Within r2SCAN, SrCu2Ga (Pmmn) is found to have a nearest-neighbour Cu–Ga distance of 2.49 Å and a nearest-neighbour Sr–Cu distance of 3.07 Å. Within r2SCAN+U+rVV10, Cu(C2SO4F3)2·4H2O (P-1) is found to have a nearest-neighbour H–O distance of 0.97 Å, a nearest-neighbour C–O distance of 1.24 Å, a nearest-neighbour C–F distance of 1.34 Å, a nearest-neighbour S–O distance of 1.42 Å, a nearest-neighbour S–F distance of 1.57 Å and a nearest-neighbour Cu–O distance of 1.96 Å. YZnAl (Ima2) was studied in r2SCAN, where its dNN(Zn–Zn) equals 2.56 Å, its nearest-neighbour Zn–Al distance equals 2.59 Å and its nearest-neighbour Y–Zn distance equals 3.07 Å. Ca2MnO3Cl (P4/nmm, no. 129) was studied in r2SCAN+U+rVV10, where its nearest-neighbour Mn–O distance equals 1.89 Å, its nearest-neighbour Ca–O distance equals 2.21 Å and its nearest-neighbour Ca–Cl distance equals 2.90 Å. Within r2SCAN, Bi2ScInO6 (R3, no. 146) is found to have a nearest-neighbour Sc–O distance of 2.06 Å, a nearest-neighbour In–O distance of 2.12 Å and a nearest-neighbour Bi–O distance of 2.25 Å. Within r2SCAN, Pt2FeGa (I4/mmm, no. 139) is found to have a nearest-neighbour Pt–Fe distance of 2.70 Å and a nearest-neighbour Pt–Ga distance of 2.70 Å. K3NdBi2Se6 (C2/m, no. 12) was studied in r2SCAN+rVV10, where its nearest-neighbour Bi–Se distance equals 2.96 Å, its nearest-neighbour Nd–Se distance equals 2.97 Å and its nearest-neighbour K–Se distance equals 3.27 Å. C10H16O5 (P1) was studied in r2SCAN+rVV10, where its nearest-neighbour H–O distance equals 0.98 Å, its nearest-neighbour C–H distance equals 1.09 Å and its nearest-neighbour C–O distance equals 1.39 Å. Within r2SCAN, AuGe2 (C2/c, no. 15) is found to have a dNN(Ge–Ge) of 2.46 Å and a nearest-neighbour Au–Ge distance of 2.50 Å. Pd3Au (I4/mmm, no. 139) was studied in r2SCAN, where its nearest-neighbour Pd–Au distance equals 2.80 Å and its dNN(Pd–Pd) equals 2.80 Å. Within r2SCAN, Er3Ga5 (Pnma, no. 62) is found to have a dNN(Ga–Ga) of 2.60 Å and a nearest-neighbour Er–Ga distance of 2.81 Å. Within r2SCAN, NiAu4Sn10 (R-3m) is found to have a nearest-neighbour Ni–Sn distance of 2.66 Å and a nearest-neighbour Au–Sn distance of 2.86 Å. Within r2SCAN, LiUTa2N4 (P2/m, no. 10) is found to have a nearest-neighbour Ta–N distance of 2.14 Å, a nearest-neighbour Li–N distance of 2.18 Å and a nearest-neighbour U–N distance of 2.27 Å. Ti3Nb (I4/mmm) was studied in r2SCAN, where its nearest-neighbour Ti–Nb distance equals 2.75 Å and its dNN(Ti–Ti) equals 2.75 Å. Within r2SCAN, BiIn2UO8 (Cmmm, no. 65) is found to have a nearest-neighbour U–O distance of 2.07 Å, a nearest-neighbour Bi–O distance of 2.16 Å and a nearest-neighbour In–O distance of 2.16 Å. Within r2SCAN, DyRuGa3 (Pm-3m) is found to have a nearest-neighbour Ru–Ga distance of 2.65 Å and a nearest-neighbour Dy–Ga distance of 2.94 Å. Sc2MgPd4In (P4/mmm, no. 123) was studied in r2SCAN, where its nearest-neighbour Mg–Pd distance equals 2.80 Å, its nearest-neighbour Sc–Pd distance equals 2.80 Å and its nearest-neighbour Pd–In distance equals 2.83 Å. TaMn4Pt (F-43m, no. 216) was studied in r2SCAN, where its dNN(Mn–Mn) equals 2.41 Å, its nearest-neighbour Mn–Pt distance equals 2.86 Å and its nearest-neighbour Ta–Mn distance equals 2.86 Å. Within r2SCAN, AgIn3Sn2S8 (R3m) is found to have a nearest-neighbour Ag–S distance of 2.52 Å, a nearest-neighbour Sn–S distance of 2.55 Å and a nearest-neighbour In–S distance of 2.63 Å. Within r2SCAN+rVV10, K2TlInI4 (P2/m) is found to have a nearest-neighbour K–I distance of 3.48 Å, a nearest-neighbour In–I distance of 3.49 Å and a nearest-neighbour Tl–I distance of 3.50 Å. LiNiPt2 (Cmmm, no. 65) was studied in r2SCAN, where its nearest-neighbour Li–Pt distance equals 2.60 Å and its nearest-neighbour Ni–Pt distance equals 2.60 Å. Within r2SCAN, Ce2NbWN6 (P21/c, no. 14) is found to have a nearest-neighbour W–N distance of 2.01 Å, a nearest-neighbour Nb–N distance of 2.07 Å and a nearest-neighbour Ce–N distance of 2.35 Å. KRuH2Cl8 (P-1, no. 2) was studied in r2SCAN+rVV10, where its nearest-neighbour H–Cl distance equals 1.31 Å, its nearest-neighbour Ru–Cl distance equals 2.28 Å and its nearest-neighbour K–Cl distance equals 3.36 Å. RbK2OI (P4/mmm) was studied in r2SCAN+rVV10, where its nearest-neighbour K–O distance equals 2.63 Å, its nearest-neighbour Rb–O distance equals 2.76 Å and its nearest-neighbour Rb–I distance equals 3.73 Å. La8Po3O8Se (P4/mmm, no. 123) was studied in r2SCAN, where its nearest-neighbour La–O distance equals 2.39 Å, its nearest-neighbour La–Se distance equals 3.51 Å and its nearest-neighbour La–Po distance equals 3.63 Å. Na3Mg2NpO6 (C2/m, no. 12) was studied in r2SCAN+U, where its nearest-neighbour Mg–O distance equals 2.14 Å, its nearest-neighbour Np–O distance equals 2.14 Å and its nearest-neighbour Na–O distance equals 2.37 Å. Within r2SCAN, CaAg2F8 (I422, no. 97) is found to have a nearest-neighbour Ag–F distance of 1.93 Å and a nearest-neighbour Ca–F distance of 2.36 Å. CaLa2Au8 (C2/m, no. 12) was studied in r2SCAN, where its dNN(Au–Au) equals 2.63 Å, its nearest-neighbour Ca–Au distance equals 3.07 Å and its nearest-neighbour La–Au distance equals 3.08 Å. PdPt2Te6 (P-31m, no. 162) was studied in r2SCAN+rVV10, where its nearest-neighbour Pt–Te distance equals 2.70 Å and its nearest-neighbour Pd–Te distance equals 2.72 Å. Within r2SCAN, Pd14AgSe (Amm2) is found to have a nearest-neighbour Pd–Se distance of 2.48 Å, a nearest-neighbour Pd–Ag distance of 2.73 Å and a dNN(Pd–Pd) of 2.74 Å. Within r2SCAN, Ca2AgF6 (P42/mnm, no. 136) is found to have a nearest-neighbour Ag–F distance of 2.10 Å and a nearest-neighbour Ca–F distance of 2.20 Å. Ca3Ni4As4 (Immm, no. 71) was studied in r2SCAN, where its nearest-neighbour Ni–As distance equals 2.25 Å, its nearest-neighbour Ca–As distance equals 3.01 Å and its nearest-neighbour Ca–Ni distance equals 3.09 Å.